Computed values

Q: What does DFT (r2SCAN) give for MgSr<sub>2</sub>Li in Fm-3m?
A: The average volume per atom is 38 A^3/atom.

Q: What does hybrid DFT (HSE06) give for Ti<sub>5</sub>Se<sub>4</sub>S<sub>2</sub>Cl<sub>8</sub> in P-1?
A: The theoretical band gap E<sub>g</sub> is 0.5 eV.

Q: What does r²SCAN+rVV10 give for LuBrF in R-3m?
A: The density ρ is 7.25 g/cc, the formation energy ΔE<sub>cp</sub> relative to the most competing phases is 247 meV atom⁻¹ and the cohesion energy is 4.97 eV per atom.

Q: What does DFT (PBE) give for L21 AlTiZr<sub>2</sub>?
A: The E<sub>form</sub> is -0.2 eV per atom.

Q: What does DFT (PBE) give for ScCsTe<sub>2</sub> in P6<sub>3</sub>/mmc?
A: The average volume per atom is 36 A^3/atom.

Task: estimate the DD-r²SCANH with spin-orbit coupling result for GaNaK<sub>2</sub>P<sub>2</sub> in Ibam.
Answer: excess of the smallest direct bandgap over the fundamental bandgap at the DD-r2SCANH level 0.09 eV

Task: estimate the r²SCAN+rVV10 result for TaLu<sub>2</sub>NaO<sub>6</sub> in R3.
Answer: average volume per atom 13 A^3/atom

Task: estimate the DFT (r2SCAN) result for CsTbS2 in I4/mcm (remark: 4f levels left out).
Answer: theoretical minimum direct energy gap 2.97 eV